Computed values

r²SCAN+rVV10 predicts that the ligand transfer F* + Hacac → acac* + HF, which hands acac to a top Li atom (originally bonded to 5 F) on (100)-oriented LiF surface (1.18 nm² cell) (remark: the saddle may be that of another motion) has an O-Li separation at the saddle point (bond formed in the reaction) of 1.95 Å, a H-F separation at the saddle point (bond formed in the reaction) of 0.96 Å, a r(H-O) at the TS, bond broken of 2.33 Å and a lower bound on the imaginary-mode wavenumber of the transition state of 517 cm⁻¹.